Simulation summary

With HSEsol, we obtain for the (10-10) surface of Zr3CoAl3Sn2 [P-62m] (6.0 Å film) a vacuum work function of 3.8 eV. Calculations on the (010) surface of Sr2Ni2Sn2N [C2/m] (8.3 Å film) with r²SCAN yield a vacuum work function of 3.8 eV. With r²SCAN, we obtain for the (110) facet of Co-Ga-Al compound Co4Ga3Al [P4/mmm, no. 123] (thickness t = 4.0 Å) (remark: doubtful) a vacuum work function of 4.5 eV. Calculations on the (001) facet of YPd4Sb2 (yttrium palladium antimonide) [P42/mnm, no. 136] (thickness t = 6.5 Å) with PBEsol yield a vacuum work function of 4.4 eV. Calculations on the (110) facet of Pd-Au-Zn compound Pd3AuZn4 [P4/mmm, no. 123] (thickness t = 10.2 Å) with r²SCAN yield a vacuum work function of 4.6 eV. Calculations on the (10-10) facet of Nb-Fe-Ga compound Nb2FeGa3 [P63/mmc, no. 194] (thickness t = 8.7 Å) with r²SCAN (remark: doubtful) yield a vacuum work function of 4.1 eV. With r²SCAN, we obtain for a (100) film of Sc-Zr-In compound Sc2ZrIn (film thickness ca. 13 Å, Miller indices {110} in the underlying tetragonal lattice, Ti substitution at the outermost Sc positions) a vacuum work function of 3.7 eV. Calculations on the (100) facet of Co-Pd compound CoPd5 [Cmmm, no. 65] (thickness t = 5.7 Å) with HSE03 yield a vacuum work function of 4.9 eV. With PBEsol, we obtain for the (10-10) facet of Ca-Zn-Al compound Ca2Zn3Al [P63/mmc, no. 194] (thickness t = 14.5 Å) a vacuum work function of 2.9 eV. With r2SCAN+D3(BJ), we obtain for the (110) facet of Ca-Sc-Ga compound CaSc4Ga5 [P4/mmm, no. 123] (thickness t = 7.1 Å) a vacuum work function of 3.9 eV. With BEEF-vdW, we obtain for the (110) Cu3SbTe4 surface [Pmn21, no. 31] (thickness t = 11.1 Å) a vacuum work function of 5.2 eV. Calculations on the (100) facet of YbMn2Ge2 (ytterbium manganese germanide) [I4/mmm, no. 139] (thickness t = 5.8 Å) with HISS (remark: doubtful) yield a vacuum work function of 3.8 eV.